Simulation summary

BaMg on amorphous HfSiO4 / r²SCAN (remark: a learned potential made the glass; this method failed a lab check: effective work function on HfO₂) / effective work function: 3.62 eV
interface between TiN and amorphous HfSiO<sub>4</sub> / r²SCAN (remark: a learned potential made the glass; this method failed a lab check: effective work function on HfO₂) / effective work function: 3.86 eV
interface between Ir<sub>3</sub>Ti and amorphous ZrO<sub>2</sub> / r²SCAN (remark: a learned potential made the glass; this method failed a lab check: effective work function on HfO₂) / effective work function: 4.62 eV
interface between PtTi and amorphous HfO<sub>2</sub> / r²SCAN (remark: a learned potential made the glass; this method failed a lab check: effective work function on HfO₂) / effective work function: 3.77 eV
CaTa on amorphous ZrO2 / r²SCAN (remark: a learned potential made the glass; this method failed a lab check: effective work function on HfO₂) / effective work function: 3.56 eV
interface between Ba<sub>3</sub>Au and amorphous Al<sub>2</sub>O<sub>3</sub> / r²SCAN (remark: a learned potential made the glass; this method failed a lab check: effective work function on HfO₂) / effective work function: 3.23 eV
Pt3Si on amorphous HfO2 / r²SCAN (remark: a learned potential made the glass; this method failed a lab check: effective work function on HfO₂) / effective work function: 4.83 eV
interface between Mg<sub>3</sub>Au and amorphous HfO<sub>2</sub> / r²SCAN (remark: a learned potential made the glass; this method failed a lab check: effective work function on HfO₂) / effective work function: 3.36 eV